Computed values

1. zinc-blende GaAs (F-43m), (Ga_{As} + Vac_{As}) complex, Q = +2, S = 1/2, point group ~Cs: DD-PBE0 on HSE06 geometries (remark: probably depends on the cell's size) net spin on all the As atoms 0.46 electrons, net spin on all the Ga atoms 0.54 electrons